Compound	Space group	Case	Functional	Result	experiment
zirconium ditelluride (ZrTe2)	P6_3mc, #186	-	r2SCAN+D3(BJ)	ρ_calc 6.087 g cm⁻³; average nearest-neighbor distance ⟨dNN⟩ 2.903 Å; a-axis lattice constant 3.987 Å; c lattice constant 13.73 Å; average of the 6 shortest interatomic distances from the Zr site 2.904 Å	ZrTe2 (P-3m1): density = 6.38 g/cm³
Ni3In2	Fddd, #70	-	r2SCAN	ρ_calc 9.096 g cm⁻³; average nearest-neighbor distance ⟨dNN⟩ 2.527 Å; a-axis lattice constant 2.843 Å; lattice constant b 8.965 Å; c lattice constant 23.25 Å; average of the 8 shortest interatomic distances from the Ni site 2.643 Å	-
Rh	Fm-3m	-1% biaxial strain in the (110) plane	r2SCAN	ρ_calc 12.63 g cm⁻³; average nearest-neighbor distance ⟨dNN⟩ 2.660 Å; smallest first-neighbour distance of rhodium 2.660 Å; longest Rh–X distance (X = first-shell neighbor) 2.704 Å; strain along the (110) plane normal 0.633 %	unstrained Rh (Fm-3m): density = 12.42 g/cm³ (initial density of shock-test samples)
La5Ge4	C2/m, #12	-	r2SCAN	ρ_calc 6.435 g cm⁻³; average nearest-neighbor distance ⟨dNN⟩ 2.937 Å; a-axis lattice constant 11.44 Å; lattice constant b 4.575 Å; c lattice constant 10.45 Å; angle β between the conventional lattice vectors a and c 111.6 °	-